BaHfN2 [P4/nmm], Nb on Hf's site by r2SCAN with HSE06 band edges -> unpaired electron number in the q = +1 state 0.00, unpaired electron number in the q = 0 state 1
GaNbO6Sr2 [I4/m], fluorine-on-oxygen substitution, Wyckoff site 8h, x = 0.22, y = 0.28, z = 0 by r2SCAN with HSE06 band edges (remark: further charges may be stable) -> unpaired electron number in the q = +1 state 0.00, unpaired electron number in the q = 0 state 1
monoclinic AgS2Sb [C2/c], nitrogen-on-sulfur substitution, 8f site at (0.14, 0.15, 0.7) by r2SCAN with HSE06 band edges -> unpaired electron number in the q = +2 state 1
AsLiSe2 [Cc], cobalt-on-lithium substitution by r2SCAN with HSE06 band edges (remark: further charges may be stable) -> unpaired electron number in the q = +2 state 2, unpaired electron number in the q = +1 state 3, unpaired electron number in the q = 0 state 2
trigonal O2SY2, yttrium interstitial by r2SCAN with HSE06 band edges -> unpaired electron number in the q = +3 state 0.00, unpaired electron number in the q = +2 state 1, unpaired electron number in the q = +1 state 2, unpaired electron number in the q = 0 state 1, unpaired electron number in the q = -1 state 0.00
In2S3 [R-3c], indium vacancy defect by r2SCAN with HSE06 band edges -> unpaired electron number in the q = +3 state 0.00, unpaired electron number in the q = +2 state 1, unpaired electron number in the q = +1 state 0.00, unpaired electron number in the q = -1 state 0.00, unpaired electron number in the q = -3 state 0.00
delafossite CuGaO2 [R-3m], interstitial O by r2SCAN with HSE06 band edges -> unpaired electron number in the q = +1 state 1, unpaired electron number in the q = 0 state 2, unpaired electron number in the q = -1 state 1
O6SbScTi [P-31c], fluorine-on-oxygen substitution by r2SCAN with HSE06 band edges -> unpaired electron number in the q = +1 state 0.00, unpaired electron number in the q = 0 state 1, unpaired electron number in the q = -1 state 0.00
Ba2SSe [R-3m], barium interstitial by r2SCAN+rVV10 with HSE06 band edges (remark: further charges may be stable) -> unpaired electron number in the q = +2 state 0.00, unpaired electron number in the q = +1 state 1
CuLa3Se7Sn [P6_3], lanthanum vacancy defect by r2SCAN+rVV10 with HSE06 band edges -> unpaired electron number in the q = -2 state 1, unpaired electron number in the q = -3 state 0.00
yttrium aluminum garnet (Al5O12Y3), tantalum-on-aluminum substitution, site at 0 0 0, multiplicity 16, Wyckoff letter a by r2SCAN with HSE06 band edges -> unpaired electron number in the q = +2 state 0.00, unpaired electron number in the q = +1 state 1, unpaired electron number in the q = -1 state 1
Bi3LaMg3 [R-3], nickel-on-magnesium substitution by r2SCAN+rVV10 with HSE06 band edges -> unpaired electron number in the q = 0 state 2, unpaired electron number in the q = -1 state 1, unpaired electron number in the q = -2 state 0.00